First-principles data

| compound | system | method | remark | molecular adsorption energy (negative if bound) [eV] |
|---|---|---|---|---|
| amorphous SiO2 surface bearing 4.1 OH groups per nm² | Mo(CO)6 adsorbed on a full inhibitor layer of benzotriazole (bound by benzotriazole + OH* → C6H4N3* + H2O; 2.1 per nm²), 1.45 nm² cell | ωB97M-V//r2SCAN+rVV10 | not checked against measurements; one patch of a glass that a learned potential made; the slab has a lower form | -0.78 |